First-principles data

r²SCAN+rVV10 run on In2GaI3 (Immm) finished: c-axis electron effective mass = 0.27 m_0, electron effective mass m_e* along the a direction = 0.29 m_0, effective electron mass in the b direction = 0.32 m_0